First-principles data

PBEsol predicts that Zr-site-substituted SrZrO3 in the perovskite structure (1 C per 8 f.u.) (σ = 0, SG P1, apc ≤ bpc ≤ cpc) (remark: the same calculation in PBEsol on the r2SCAN+rVV10 structure missed its lab check) has an optical permittivity along a of 4.35, an optical permittivity along b of 4.34 and an optical permittivity along c of 4.39.